Simulation summary

Calculations on a Si vacancy with added 4 H near the interface of Si$_{4}$O$_{5}$N$_{2}$ on Si(001) (1.0 Å into the Si from interface 1) with DFT (r2SCAN) (remark: one site in one model; not checked against measurements) yield a binding energy (positive if bound) relative to 4 separate atoms of interstitial H 5.5 Å into the Si (Fermi level at the VBM of Si) of 5.93 eV, a binding energy (positive if bound) relative to 4 separate atoms of interstitial H 5.5 Å into the Si (Fermi level at mid-gap of Si) of 7.62 eV and a binding energy (positive if bound) relative to 4 separate atoms of interstitial H 5.5 Å into the Si (Fermi level at the CBM of Si) of 7.88 eV.